We ran PET-OMat-S (machine-learned potential) on ordered YFe2Si1.5Ge0.5 (Amm2) (-2.4% biaxial strain in the (001) plane) and found that its softest optical mode frequency at q = 0 (negative if unstable) is 96.29 cm-1.

We ran LDA on AlFeO4 (P2_1/c) (on the lattice of RuAlO4) and found that its net spin moment is 0.50 μB/atom.